Calculated properties

## RbIn2TlSe4 (P-6m2), +2% equibiaxial strain in (10-10), other strain components zero
DFT (PBEsol) results
remark: doubtful
one-third of the trace of the high-frequency dielectric tensor: 9.250
n_avg (long-wavelength limit, mean over directions): 3.041

## Ca5As7P (Cm)
r2SCAN meta-GGA results
remark: doubtful
one-third of the trace of the high-frequency dielectric tensor: 9.927
n_avg (long-wavelength limit, mean over directions): 3.151

## CsKWO2F4 (Cm), +3% biaxial strain in the (001) plane, other dimensions held
DFT (PBEsol) results
one-third of the trace of the high-frequency dielectric tensor: 2.437
n_avg (long-wavelength limit, mean over directions): 1.561

## cadmium metaphosphate (CdP2O6) (P-31m)
DFT-LDA results
one-third of the trace of the high-frequency dielectric tensor: 3.554
n_avg (long-wavelength limit, mean over directions): 1.885
Δn (ne − no): -0.034

## LiAgIn2Te4 (I-4)
r2SCAN meta-GGA results
remark: doubtful
one-third of the trace of the high-frequency dielectric tensor: 7.711
n_avg (long-wavelength limit, mean over directions): 2.777

## SrGaH5 (P2_1), keeping the BaGaH5 lattice
AK13 results
one-third of the trace of the high-frequency dielectric tensor: 2.886
n_avg (long-wavelength limit, mean over directions): 1.699

## chalcopyrite magnesium silicon arsenide, sheared by +3.6% between the [001] and [100] axes
DFT (PBEsol) results
remark: doubtful
one-third of the trace of the high-frequency dielectric tensor: 10.33
n_avg (long-wavelength limit, mean over directions): 3.214

## Sr2PtO4 (Cmmm)
r²SCAN+D3(BJ) results
one-third of the trace of the high-frequency dielectric tensor: 4.048
n_avg (long-wavelength limit, mean over directions): 2.012

## InCdBiBr6 (P312)
EV93 results
one-third of the trace of the high-frequency dielectric tensor: 4.075
n_avg (long-wavelength limit, mean over directions): 2.019

## SrAg2Se2 (P-3m1)
r2SCAN meta-GGA results
remark: doubtful
one-third of the trace of the high-frequency dielectric tensor: 7.018
n_avg (long-wavelength limit, mean over directions): 2.649

## RbSbTe2 (R3m)
DFT (PBEsol) results
remark: doubtful
one-third of the trace of the high-frequency dielectric tensor: 13.23
κl,avg (300 K): 1.385 W/m-K
phonon thermal conductivity κph in the plane normal to c at 300 K: 1.551 W/m-K
phonon thermal conductivity along the c-axis at 300 K: 1.054 W/m-K
κl,avg (300 K, no isotope scattering): 1.392 W/m-K
n_avg (long-wavelength limit, mean over directions): 3.638

## K2ZrClI3Br2 (Cm)
DFT (PBEsol) results
one-third of the trace of the high-frequency dielectric tensor: 4.058
n_avg (long-wavelength limit, mean over directions): 2.014

## Mg2Zn3S2Te3 (Imm2)
DFT (PBEsol) results
remark: doubtful
one-third of the trace of the high-frequency dielectric tensor: 6.906
n_avg (long-wavelength limit, mean over directions): 2.628

## Al2SSe2 (Cc)
DFT (PBEsol) results
one-third of the trace of the high-frequency dielectric tensor: 5.816
n_avg (long-wavelength limit, mean over directions): 2.412

## SrPdO3 (P6_3mc)
r²SCAN+D3(BJ) results
one-third of the trace of the high-frequency dielectric tensor: 5.334
n_avg (long-wavelength limit, mean over directions): 2.309

## Cs2RbBi3Te2SSe3 (P1)
DFT (PBEsol) results
remark: doubtful
one-third of the trace of the high-frequency dielectric tensor: 9.879
n_avg (long-wavelength limit, mean over directions): 3.143

## KNaMgZnP2 (Pmm2)
DFT (PBEsol) results
remark: doubtful
one-third of the trace of the high-frequency dielectric tensor: 7.819
n_avg (long-wavelength limit, mean over directions): 2.796

## TiIrBi (F-43m)
DFT (PBEsol) results
remark: doubtful
one-third of the trace of the high-frequency dielectric tensor: 22.02
κl,avg (300 K): 11.63 W/m-K
κl,avg (300 K, no isotope scattering): 11.74 W/m-K
n_avg (long-wavelength limit, mean over directions): 4.692

## Ba4Sn2SeS7 (P1)
DFT (PBEsol) results
one-third of the trace of the high-frequency dielectric tensor: 5.385
n_avg (long-wavelength limit, mean over directions): 2.321

## SrAg2SiS3Se (P1)
DFT (PBEsol) results
remark: doubtful
one-third of the trace of the high-frequency dielectric tensor: 7.268
n_avg (long-wavelength limit, mean over directions): 2.696

## K2SeS (P63mc)
DFT (PBEsol) results
remark: doubtful
one-third of the trace of the high-frequency dielectric tensor: 3.872
n_avg (long-wavelength limit, mean over directions): 1.968

## SnSeS (I212121)
DFT (PBEsol) results
one-third of the trace of the high-frequency dielectric tensor: 7.040
n_avg (long-wavelength limit, mean over directions): 2.653

## Be2HgZn3Te6 (P3m1)
DFT (PBEsol) results
remark: doubtful
one-third of the trace of the high-frequency dielectric tensor: 9.386
n_avg (long-wavelength limit, mean over directions): 3.064

## alpha-silicon nitride, +4.5% equibiaxial strain in (11-20), other strain components zero
r²SCAN+D3(BJ) results
one-third of the trace of the high-frequency dielectric tensor: 4.161
n_avg (long-wavelength limit, mean over directions): 2.040
experiment: unstrained Si3N4 (amorphous): electronic permittivity = 3.8; unstrained Si3N4 (α, P31c): refractive index = 2.1 (single crystal)

## GaAlB2P4 (Amm2)
DFT (PBEsol) results
remark: doubtful
one-third of the trace of the high-frequency dielectric tensor: 10.69
κl,avg (300 K): 62.95 W/m-K
κl,avg (300 K, no isotope scattering): 66.51 W/m-K
n_avg (long-wavelength limit, mean over directions): 3.269

## Fr2LaInI6 (Fm-3m)
r²SCAN+D3(BJ)-ATM results
one-third of the trace of the high-frequency dielectric tensor: 3.844
n_avg (long-wavelength limit, mean over directions): 1.960
Δn (ne − no): 0.000

## CaMg3AsSe2Cl (Immm)
DFT (PBEsol) results
remark: doubtful
one-third of the trace of the high-frequency dielectric tensor: 6.651
n_avg (long-wavelength limit, mean over directions): 2.579

## Cd2Mg2SeTe3 (P3m1)
DFT (PBEsol) results
remark: doubtful
one-third of the trace of the high-frequency dielectric tensor: 6.761
n_avg (long-wavelength limit, mean over directions): 2.600

## BaSr3Ca2O6 (C2/m)
r2SCAN meta-GGA results
one-third of the trace of the high-frequency dielectric tensor: 3.608
n_avg (long-wavelength limit, mean over directions): 1.899

## CaAl2B2O7 (R32)
DFT-LDA results
one-third of the trace of the high-frequency dielectric tensor: 2.527
n_avg (long-wavelength limit, mean over directions): 1.590
Δn (ne − no): -0.076

## NaBeAs (P6_3/mmc)
r2SCAN meta-GGA results
one-third of the trace of the high-frequency dielectric tensor: 7.076
n_avg (long-wavelength limit, mean over directions): 2.660

## Rb2MgGeTe4 (I-42m), +1.6% equibiaxial strain in (100), other strain components zero
DFT (PBEsol) results
remark: doubtful
one-third of the trace of the high-frequency dielectric tensor: 6.801
n_avg (long-wavelength limit, mean over directions): 2.608